When RbAgHfTe3 (P2_1/m, monoclinic) is calculated with r²SCAN+rVV10, the lattice thermal conductivity along a at 300 K by the Boltzmann equation in r2SCAN is 0.60 W/(m K), the lattice thermal conductivity along b at 300 K by the Boltzmann equation in r2SCAN is 1.63 W/(m K), the lattice thermal conductivity along c at 300 K by the Boltzmann equation in r2SCAN is 0.75 W/(m K), the free path beyond which half of the heat is carried at 300 K by the Boltzmann equation in r2SCAN is 23.2 nm, the mean lattice thermal conductivity with one isotope of each element at 300 K by the Boltzmann equation in r2SCAN is 1.06 W/(m K) and the share of the heat-carrying phonons' scattering that is by four-phonon collisions at 300 K by the Boltzmann equation in r2SCAN is 9.5 %.
When La2SnTe (C2/c, monoclinic) is calculated with r2SCAN meta-GGA (remark: without scattering by electrons; metallic, and in good metals electrons carry most of the heat; the lattice part leaves out scattering by electrons, so may be too high), the lattice thermal conductivity along a at 300 K by the Boltzmann equation in r2SCAN is 13.69 W/(m K), the lattice thermal conductivity along b at 300 K by the Boltzmann equation in r2SCAN is 12.24 W/(m K), the lattice thermal conductivity along c at 300 K by the Boltzmann equation in r2SCAN is 13.82 W/(m K), the mean lattice thermal conductivity with one isotope of each element at 300 K by the Boltzmann equation in r2SCAN is 13.66 W/(m K) and the lattice thermal conductivity in its best direction at 300 K by the Boltzmann equation in r2SCAN is 13.87 W/(m K).
We ran r2SCAN meta-GGA on KCuS (Pnma, orthorhombic) and found that its lattice thermal conductivity along a at 300 K by the Boltzmann equation in r2SCAN is 1.12 W/(m K), its lattice thermal conductivity along b at 300 K by the Boltzmann equation in r2SCAN is 2.64 W/(m K), its lattice thermal conductivity along c at 300 K by the Boltzmann equation in r2SCAN is 1.24 W/(m K), its free path beyond which half of the heat is carried at 300 K by the Boltzmann equation in r2SCAN is 14.4 nm, its mean lattice thermal conductivity with one isotope of each element at 300 K by the Boltzmann equation in r2SCAN is 1.67 W/(m K) and its share of the heat-carrying phonons' scattering that is by four-phonon collisions at 300 K by the Boltzmann equation in r2SCAN is 18.6 %.
We ran r2SCAN meta-GGA on SrCa3O4 (Pm-3m, cubic) and found that its lattice thermal conductivity along a at 300 K by the Boltzmann equation in r2SCAN is 10.97 W/(m K), its lattice thermal conductivity along b at 300 K by the Boltzmann equation in r2SCAN is 10.97 W/(m K), its lattice thermal conductivity along c at 300 K by the Boltzmann equation in r2SCAN is 10.97 W/(m K), its free path beyond which half of the heat is carried at 300 K by the Boltzmann equation in r2SCAN is 71.3 nm, its mean lattice thermal conductivity with one isotope of each element at 300 K by the Boltzmann equation in r2SCAN is 11.05 W/(m K) and its share of the heat-carrying phonons' scattering that is by four-phonon collisions in r2SCAN at 300 K is 9.3 %.
When Rb3Ag3P2 (R-3m, rhombohedral) is calculated with r2SCAN meta-GGA, the lattice thermal conductivity along a at 300 K by the Boltzmann equation in r2SCAN is 0.74 W/(m K), the lattice thermal conductivity along b at 300 K by the Boltzmann equation in r2SCAN is 0.74 W/(m K), the lattice thermal conductivity along c at 300 K by the Boltzmann equation in r2SCAN is 0.68 W/(m K), the free path beyond which half of the heat is carried at 300 K by the Boltzmann equation in r2SCAN is 8.1 nm, the mean lattice thermal conductivity with one isotope of each element at 300 K by the Boltzmann equation in r2SCAN is 0.72 W/(m K) and the share of the heat-carrying phonons' scattering that is by four-phonon collisions at 300 K by the Boltzmann equation in r2SCAN is 24.5 %.
When lithium calcium germanate (I-42m, tetragonal) is calculated with r²SCAN+rVV10, the lattice thermal conductivity along a at 300 K by the Boltzmann equation in r2SCAN is 10.08 W/(m K), the lattice thermal conductivity along b at 300 K by the Boltzmann equation in r2SCAN is 10.08 W/(m K), the lattice thermal conductivity along c at 300 K by the Boltzmann equation in r2SCAN is 6.66 W/(m K), the free path beyond which half of the heat is carried at 300 K by the Boltzmann equation in r2SCAN is 22.5 nm, the mean lattice thermal conductivity with one isotope of each element at 300 K by the Boltzmann equation in r2SCAN is 9.15 W/(m K) and the share of the heat-carrying phonons' scattering that is by four-phonon collisions at 300 K by the Boltzmann equation in r2SCAN is 10.5 %.
We ran r2SCAN meta-GGA on K2Al2Sb2O7 (P-3m1, trigonal) and found that its lattice thermal conductivity along a at 300 K by the Boltzmann equation in r2SCAN is 2.50 W/(m K), its lattice thermal conductivity along b at 300 K by the Boltzmann equation in r2SCAN is 2.50 W/(m K), its lattice thermal conductivity along c at 300 K by the Boltzmann equation in r2SCAN is 1.10 W/(m K), its free path beyond which half of the heat is carried at 300 K by the Boltzmann equation in r2SCAN is 5.7 nm, its mean lattice thermal conductivity with one isotope of each element at 300 K by the Boltzmann equation in r2SCAN is 2.03 W/(m K) and its share of the heat-carrying phonons' scattering that is by four-phonon collisions at 300 K by the Boltzmann equation in r2SCAN is 29.8 %.
We ran r2SCAN meta-GGA on La2ZnO4 (Pnma) and found that its lattice thermal conductivity along a at 300 K by the Boltzmann equation in r2SCAN is 3.82 W/(m K), its lattice thermal conductivity along b at 300 K by the Boltzmann equation in r2SCAN is 4.52 W/(m K), its lattice thermal conductivity along c at 300 K by the Boltzmann equation in r2SCAN is 2.72 W/(m K), its free path beyond which half of the heat is carried at 300 K by the Boltzmann equation in r2SCAN is 52.6 nm, its mean lattice thermal conductivity with one isotope of each element at 300 K by the Boltzmann equation in r2SCAN is 3.70 W/(m K) and its share of the heat-carrying phonons' scattering that is by four-phonon collisions at 300 K by the Boltzmann equation in r2SCAN is 7.3 %.
When YWN2 (Pnma, orthorhombic) is calculated with r2SCAN meta-GGA (remark: without scattering by electrons; metallic, and in good metals electrons carry most of the heat; the lattice part leaves out scattering by electrons, so may be too high), the lattice thermal conductivity along a at 300 K by the Boltzmann equation in r2SCAN is 17.82 W/(m K), the lattice thermal conductivity along b at 300 K by the Boltzmann equation in r2SCAN is 34.63 W/(m K), the lattice thermal conductivity along c at 300 K by the Boltzmann equation in r2SCAN is 16.97 W/(m K), the mean lattice thermal conductivity with one isotope of each element at 300 K by the Boltzmann equation in r2SCAN is 23.60 W/(m K) and the lattice thermal conductivity in its best direction at 300 K by the Boltzmann equation in r2SCAN is 34.63 W/(m K).
We ran r2SCAN meta-GGA on Sr6SnO8 (Fm-3m, cubic) and found that its lattice thermal conductivity along a at 300 K by the Boltzmann equation in r2SCAN is 5.39 W/(m K), its lattice thermal conductivity along b at 300 K by the Boltzmann equation in r2SCAN is 5.39 W/(m K), its lattice thermal conductivity along c at 300 K by the Boltzmann equation in r2SCAN is 5.39 W/(m K), its free path beyond which half of the heat is carried at 300 K by the Boltzmann equation in r2SCAN is 54.6 nm, its mean lattice thermal conductivity with one isotope of each element at 300 K by the Boltzmann equation in r2SCAN is 5.42 W/(m K) and its share of the heat-carrying phonons' scattering that is by four-phonon collisions at 300 K by the Boltzmann equation in r2SCAN is 5.4 %.
When MgHgTe2 (R3m, rhombohedral) is calculated with r2SCAN meta-GGA, the lattice thermal conductivity along a at 300 K by the Boltzmann equation in r2SCAN is 2.01 W/(m K), the lattice thermal conductivity along b at 300 K by the Boltzmann equation in r2SCAN is 2.01 W/(m K), the lattice thermal conductivity along c at 300 K by the Boltzmann equation in r2SCAN is 1.32 W/(m K), the free path beyond which half of the heat is carried at 300 K by the Boltzmann equation in r2SCAN is 22.6 nm, the mean lattice thermal conductivity with one isotope of each element at 300 K by the Boltzmann equation in r2SCAN is 1.80 W/(m K) and the share of the heat-carrying phonons' scattering that is by four-phonon collisions at 300 K by the Boltzmann equation in r2SCAN is 31.1 %.
When Sr2Cu2ZrS5 (C2/m, monoclinic) is calculated with r2SCAN meta-GGA, the lattice thermal conductivity along a at 300 K by the Boltzmann equation in r2SCAN is 1.39 W/(m K), the lattice thermal conductivity along b at 300 K by the Boltzmann equation in r2SCAN is 3.04 W/(m K), the lattice thermal conductivity along c at 300 K by the Boltzmann equation in r2SCAN is 1.27 W/(m K), the free path beyond which half of the heat is carried at 300 K by the Boltzmann equation in r2SCAN is 11.6 nm, the mean lattice thermal conductivity with one isotope of each element at 300 K by the Boltzmann equation in r2SCAN is 1.89 W/(m K) and the share of the heat-carrying phonons' scattering that is by four-phonon collisions at 300 K by the Boltzmann equation in r2SCAN is 13.1 %.
We ran r2SCAN meta-GGA on SrCrO4 (I41/a) and found that its lattice thermal conductivity along a at 300 K by the Boltzmann equation in r2SCAN is 2.92 W/(m K), its lattice thermal conductivity along b at 300 K by the Boltzmann equation in r2SCAN is 2.92 W/(m K), its lattice thermal conductivity along c at 300 K by the Boltzmann equation in r2SCAN is 2.13 W/(m K), its free path beyond which half of the heat is carried at 300 K by the Boltzmann equation in r2SCAN is 7.5 nm, its mean lattice thermal conductivity with one isotope of each element at 300 K by the Boltzmann equation in r2SCAN is 2.67 W/(m K) and its share of the heat-carrying phonons' scattering that is by four-phonon collisions at 300 K by the Boltzmann equation in r2SCAN is 13.6 %.
We ran r2SCAN meta-GGA on Cd4MnTe5 (I-4, tetragonal) (remark: without scattering by spins) and found that its lattice thermal conductivity along a at 300 K by the Boltzmann equation in r2SCAN is 5.03 W/(m K), its lattice thermal conductivity along b at 300 K by the Boltzmann equation in r2SCAN is 5.03 W/(m K), its lattice thermal conductivity along c at 300 K by the Boltzmann equation in r2SCAN is 4.74 W/(m K), its mean lattice thermal conductivity with one isotope of each element at 300 K by the Boltzmann equation in r2SCAN is 4.98 W/(m K) and its lattice thermal conductivity in its best direction at 300 K by the Boltzmann equation in r2SCAN is 5.03 W/(m K).
When K2GeSe4 (P2_1/c, monoclinic) is calculated with r²SCAN+rVV10, the lattice thermal conductivity along a at 300 K by the Boltzmann equation in r2SCAN is 0.40 W/(m K), the lattice thermal conductivity along b at 300 K by the Boltzmann equation in r2SCAN is 0.47 W/(m K), the lattice thermal conductivity along c at 300 K by the Boltzmann equation in r2SCAN is 0.50 W/(m K), the free path beyond which half of the heat is carried at 300 K by the Boltzmann equation in r2SCAN is 12.9 nm, the mean lattice thermal conductivity with one isotope of each element at 300 K by the Boltzmann equation in r2SCAN is 0.46 W/(m K) and the share of the heat-carrying phonons' scattering that is by four-phonon collisions at 300 K by the Boltzmann equation in r2SCAN is 16.4 %.
We ran r2SCAN meta-GGA on CsGaS2-mC16 (C2/c) and found that its lattice thermal conductivity along a at 300 K by the Boltzmann equation in r2SCAN is 0.94 W/(m K), its lattice thermal conductivity along b at 300 K by the Boltzmann equation in r2SCAN is 0.46 W/(m K), its lattice thermal conductivity along c at 300 K by the Boltzmann equation in r2SCAN is 3.55 W/(m K), its free path beyond which half of the heat is carried at 300 K by the Boltzmann equation in r2SCAN is 8.7 nm, its mean lattice thermal conductivity with one isotope of each element at 300 K by the Boltzmann equation in r2SCAN is 1.55 W/(m K) and its share of the heat-carrying phonons' scattering that is by four-phonon collisions at 300 K by the Boltzmann equation in r2SCAN is 21.8 %.
When InS (P63/mmc) is calculated with r²SCAN+rVV10, the lattice thermal conductivity along a at 300 K by the Boltzmann equation in r2SCAN is 15.32 W/(m K), the lattice thermal conductivity along b at 300 K by the Boltzmann equation in r2SCAN is 15.32 W/(m K), the lattice thermal conductivity along c at 300 K by the Boltzmann equation in r2SCAN is 2.15 W/(m K), the free path beyond which half of the heat is carried at 300 K by the Boltzmann equation in r2SCAN is 77.7 nm, the mean lattice thermal conductivity with one isotope of each element at 300 K by the Boltzmann equation in r2SCAN is 11.02 W/(m K) and the share of the heat-carrying phonons' scattering that is by four-phonon collisions at 300 K by the Boltzmann equation in r2SCAN is 17.0 %.
When Li2SrSiTe4 (I-42m, tetragonal) is calculated with r2SCAN meta-GGA, the lattice thermal conductivity along a at 300 K by the Boltzmann equation in r2SCAN is 1.42 W/(m K), the lattice thermal conductivity along b at 300 K by the Boltzmann equation in r2SCAN is 1.42 W/(m K), the lattice thermal conductivity along c at 300 K by the Boltzmann equation in r2SCAN is 1.08 W/(m K), the free path beyond which half of the heat is carried at 300 K by the Boltzmann equation in r2SCAN is 15.7 nm, the mean lattice thermal conductivity with one isotope of each element at 300 K by the Boltzmann equation in r2SCAN is 1.34 W/(m K) and the share of the heat-carrying phonons' scattering that is by four-phonon collisions at 300 K by the Boltzmann equation in r2SCAN is 13.4 %.
We ran r²SCAN+rVV10 on Mg2ZnAs2 (P3m1, trigonal) and found that its lattice thermal conductivity along a at 300 K by the Boltzmann equation in r2SCAN is 2.38 W/(m K), its lattice thermal conductivity along b at 300 K by the Boltzmann equation in r2SCAN is 2.38 W/(m K), its lattice thermal conductivity along c at 300 K by the Boltzmann equation in r2SCAN is 1.43 W/(m K), its free path beyond which half of the heat is carried at 300 K by the Boltzmann equation in r2SCAN is 9.8 nm, its mean lattice thermal conductivity with one isotope of each element at 300 K by the Boltzmann equation in r2SCAN is 2.09 W/(m K) and its share of the heat-carrying phonons' scattering that is by four-phonon collisions at 300 K by the Boltzmann equation in r2SCAN is 11.5 %.
We ran r2SCAN meta-GGA on Cu2GaAlS4 (I-4, tetragonal) and found that its lattice thermal conductivity along a at 300 K by the Boltzmann equation in r2SCAN is 8.31 W/(m K), its lattice thermal conductivity along b at 300 K by the Boltzmann equation in r2SCAN is 8.31 W/(m K), its lattice thermal conductivity along c at 300 K by the Boltzmann equation in r2SCAN is 7.93 W/(m K), its free path beyond which half of the heat is carried at 300 K by the Boltzmann equation in r2SCAN is 289.4 nm, its mean lattice thermal conductivity with one isotope of each element at 300 K by the Boltzmann equation in r2SCAN is 8.22 W/(m K) and its share of the heat-carrying phonons' scattering that is by four-phonon collisions at 300 K by the Boltzmann equation in r2SCAN is 12.7 %.
When HgZnSeS (R3m, rhombohedral) is calculated with r²SCAN+rVV10, the lattice thermal conductivity along a at 300 K by the Boltzmann equation in r2SCAN is 2.01 W/(m K), the lattice thermal conductivity along b at 300 K by the Boltzmann equation in r2SCAN is 2.01 W/(m K), the lattice thermal conductivity along c at 300 K by the Boltzmann equation in r2SCAN is 0.87 W/(m K), the free path beyond which half of the heat is carried at 300 K by the Boltzmann equation in r2SCAN is 10.4 nm, the mean lattice thermal conductivity with one isotope of each element at 300 K by the Boltzmann equation in r2SCAN is 1.65 W/(m K) and the share of the heat-carrying phonons' scattering that is by four-phonon collisions at 300 K by the Boltzmann equation in r2SCAN is 36.2 %.
We ran r2SCAN meta-GGA on Hf3SiO8 (P-43m, cubic) and found that its lattice thermal conductivity along a at 300 K by the Boltzmann equation in r2SCAN is 6.52 W/(m K), its lattice thermal conductivity along b at 300 K by the Boltzmann equation in r2SCAN is 6.52 W/(m K), its lattice thermal conductivity along c at 300 K by the Boltzmann equation in r2SCAN is 6.52 W/(m K), its free path beyond which half of the heat is carried at 300 K by the Boltzmann equation in r2SCAN is 19.9 nm, its mean lattice thermal conductivity with one isotope of each element at 300 K by the Boltzmann equation in r2SCAN is 6.54 W/(m K) and its share of the heat-carrying phonons' scattering that is by four-phonon collisions at 300 K by the Boltzmann equation in r2SCAN is 8.8 %.
We ran r²SCAN+rVV10 on Cs2SnSe3 (C2/m) and found that its lattice thermal conductivity along a at 300 K by the Boltzmann equation in r2SCAN is 0.26 W/(m K), its lattice thermal conductivity along b at 300 K by the Boltzmann equation in r2SCAN is 0.48 W/(m K), its lattice thermal conductivity along c at 300 K by the Boltzmann equation in r2SCAN is 0.26 W/(m K), its free path beyond which half of the heat is carried at 300 K by the Boltzmann equation in r2SCAN is 3.5 nm, its mean lattice thermal conductivity with one isotope of each element at 300 K by the Boltzmann equation in r2SCAN is 0.36 W/(m K) and its share of the heat-carrying phonons' scattering that is by four-phonon collisions at 300 K by the Boltzmann equation in r2SCAN is 30.4 %.
We ran r2SCAN meta-GGA on Gd5Y3O12 (I2_12_12_1, orthorhombic) (remark: without scattering by spins) and found that its lattice thermal conductivity along a at 300 K by the Boltzmann equation in r2SCAN is 9.87 W/(m K), its lattice thermal conductivity along b at 300 K by the Boltzmann equation in r2SCAN is 9.88 W/(m K), its lattice thermal conductivity along c at 300 K by the Boltzmann equation in r2SCAN is 9.54 W/(m K), its mean lattice thermal conductivity with one isotope of each element at 300 K by the Boltzmann equation in r2SCAN is 9.82 W/(m K) and its lattice thermal conductivity in its best direction at 300 K by the Boltzmann equation in r2SCAN is 9.88 W/(m K).